Computed values

When BaSrZrSnO6 (I-4) is calculated with SCAN, the energy of mixing from Sr2ZrSnO6 and Ba2ZrSnO6 in the I4/m structure is 10.67 meV/atom.